Simulation summary

With r2SCAN meta-GGA, we obtain for cubic wolfram (W) [Im-3m] (shear plane (110), shear direction [1-10], remaining stresses zero) a separation of the neighboring tungsten atoms pulled apart most when sheared to 0% strain of 3.167 Å, a separation of the neighboring tungsten atoms pulled apart most when sheared to 1.4% strain of 3.189 Å, a separation of the neighboring tungsten atoms pulled apart most when sheared to 3.5% strain of 3.224 Å, a separation of the neighboring tungsten atoms pulled apart most when sheared to 7% strain of 3.285 Å, a separation of the neighboring tungsten atoms pulled apart most when sheared to 10.5% strain of 3.349 Å and a separation of the neighboring tungsten atoms pulled apart most when sheared to 14% strain of 3.416 Å.